Calculated properties

NaSb (P4/mmm, No. 123) | PET-MAD-S 1.6 (machine-learned potential) | lowest optical phonon at the zone centre (negative if imaginary) 119.5 cm⁻¹
titanium aluminide (P4/nmm, No. 129), uniaxially strained by -1% along [100] | r²SCAN | lowest optical phonon at the zone centre (negative if imaginary) 104.8 cm⁻¹
gallium phosphide (P6<sub>3</sub>/mmc, No. 194) | GFN1-xTB (tight binding) (remark: doubtful: it relaxed to a cell whose proportions differ from the given one's by over 8%) | lowest optical phonon at the zone centre (negative if imaginary) -94.80 cm⁻¹
Ca2ZnGe3H2 (Pm) | PET-OMat-S (machine-learned potential) | lowest optical phonon at the zone centre (negative if imaginary) 73.51 cm⁻¹
α-cobalt (P6<sub>3</sub>/mmc, No. 194) | GGA-PBEsol | lowest optical phonon at the zone centre (negative if imaginary) 163.6 cm⁻¹
Y<sub>2</sub>ScAlO<sub>6</sub> (P-6m2, No. 187), (0001)-plane biaxial strain: -0.5% | GGA-PBEsol | lowest optical phonon at the zone centre (negative if imaginary) 101.2 cm⁻¹
SnGeSi<sub>2</sub>O<sub>8</sub> (Pm, No. 6) | rigid-ion Morse (force field) | lowest optical phonon at the zone centre (negative if imaginary) -99.95 cm⁻¹
cadmium iodide, nanosheet, in-plane ε<sub>xx</sub> = ε<sub>yy</sub> = +0.75% | WC | lowest optical phonon at the zone centre (negative if imaginary) 55.10 cm⁻¹
Ge<sub>5</sub>Si<sub>3</sub> (P3m1, No. 156), at 4 GPa | PET-MAD-S 1.6 (machine-learned potential) | lowest optical phonon at the zone centre (negative if imaginary) 54.48 cm⁻¹
TiSiC<sub>2</sub> (P3m1, No. 156) | PET-MAD-S 1.6 (machine-learned potential) | lowest optical phonon at the zone centre (negative if imaginary) 236.1 cm⁻¹
HfMoS<sub>4</sub> (P-6m2, No. 187) | PBE+D3(BJ) | lowest optical phonon at the zone centre (negative if imaginary) 24.59 cm⁻¹
Sb<sub>2</sub>Se<sub>2</sub>Te (R-3m, No. 166), +3% (0001) biaxial strain, out-of-plane dimension fixed | PET-OMAD-S+D3(BJ) (machine-learned potential) | lowest optical phonon at the zone centre (negative if imaginary) 55.15 cm⁻¹
CuAu-ordered GaAlAs<sub>2</sub>, (001)-plane biaxial strain: -1% | GGA-PBE | lowest optical phonon at the zone centre (negative if imaginary) 86.12 cm⁻¹
PbSnO<sub>2</sub> (P4mm, No. 99), uniaxially strained by +1% along [001] | PBE+D3 | lowest optical phonon at the zone centre (negative if imaginary) 94.38 cm⁻¹
copper(I) oxide (R-3m, No. 166), uniaxially strained by +1.2% along [1-100] | PET-OMAD-S (machine-learned potential) | lowest optical phonon at the zone centre (negative if imaginary) 90.63 cm⁻¹
Al4PAs3 (P-43m), +2% uniaxial strain along [001], other dimensions held | GGA-PBEsol | lowest optical phonon at the zone centre (negative if imaginary) 97.33 cm⁻¹
SrMnCoAs<sub>2</sub> (I-4m2, No. 119) | MACE-MPA-0 (machine-learned potential) | lowest optical phonon at the zone centre (negative if imaginary) 98.38 cm⁻¹
aluminum niobate (P-4m2, No. 115) | GGA-PBE | lowest optical phonon at the zone centre (negative if imaginary) 24.81 cm⁻¹
HZO (P-4m2, No. 115), at 3 GPa | GGA-PBE | lowest optical phonon at the zone centre (negative if imaginary) 78.53 cm⁻¹ | mean electronic relative permittivity 5.275 | long-wavelength refractive index (mean over directions) 2.297 | birefringence (extraordinary less ordinary index) -0.127
CoPtSi<sub>4</sub> (P4/mmm, No. 123) | GGA-PBEsol | lowest optical phonon at the zone centre (negative if imaginary) 133.6 cm⁻¹
HfZrN<sub>2</sub> (P-6m2, No. 187), uniaxially strained by +2.4% along [0001] | PET-MAD-S 1.6 (machine-learned potential) | lowest optical phonon at the zone centre (negative if imaginary) 147.7 cm⁻¹
WMo<sub>2</sub> (P-3m1, No. 164) | PET-MAD-S 1.6 (machine-learned potential) | lowest optical phonon at the zone centre (negative if imaginary) 158.5 cm⁻¹
silver chromium disulfide (R3m, No. 160) | PET-OMat-S (machine-learned potential) | lowest optical phonon at the zone centre (negative if imaginary) 32.14 cm⁻¹
MnNiPb2Y2 (P-4m2) | PET-OMat-S (machine-learned potential) | lowest optical phonon at the zone centre (negative if imaginary) 33.53 cm⁻¹